{"compound": "P migration along the Σ5 (310)[001] symmetric tilt grain boundary in fcc Rh", "method": "PBEsol", "remark": "the same calculation in r2SCAN missed its lab check", "energy of the substitutional P above the most stable state of P there [eV]": 0.37, "energy of the pair of substitutional P and a vacancy on Rh sites above the most stable state of P there [eV]": 1.41, "energy of the P interstitial or interstitialcy above the most stable state of P there [eV]": 0.00}
{"compound": "P diffusion along the Ir(111)/N-terminated TiN(111) coincidence interface", "system": "surface cell ratio 16:13, misorientation 13.9°, ε1 = 0.8% and ε2 = 0.8% in TiN", "method": "r2SCAN", "remark": "this method missed its lab check; an idealized interface", "energy of the substitutional P above the most stable state of P there [eV]": 0.01, "energy of the pair of substitutional P and a vacancy on Ir sites above the most stable state of P there [eV]": 0.62, "energy of the P interstitial or interstitialcy above the most stable state of P there [eV]": 0.00}